Simulation summary

According to r2SCAN+rVV10, ScOI [C2/m] has a bulk modulus B of 37 GPa. According to r²SCAN, SrZn2Si2 [I4/mmm] has a bulk modulus B of 72 GPa. According to r2SCAN+rVV10, (C4H10O2N)Cl·H2O [P1] has a bulk modulus B of 16 GPa. According to r²SCAN, La8Mg2Al [C2/m] has a bulk modulus B of 32 GPa. At the r²SCAN level, Y2In3Al3 [Pmmm] shows a bulk modulus B of 68 GPa. According to r²SCAN, BaCdOS [P6_3mc] has a bulk modulus B of 56 GPa. According to r²SCAN, TiWCu [P4/nmm] has a bulk modulus B of 194 GPa. At the r²SCAN level, CaNiGe2 [Cmcm] shows a bulk modulus B of 85 GPa. At the r²SCAN level, Pt5AuP [P4/mmm] shows a bulk modulus B of 231 GPa. According to r²SCAN, SrAu5 [P6/mmm] has a bulk modulus B of 103 GPa. At the r²SCAN level, LaAl3Ge [I4mm] shows a bulk modulus B of 75 GPa. According to r²SCAN, ScMn6AlGe5 [P-6m2] has a bulk modulus B of 101 GPa.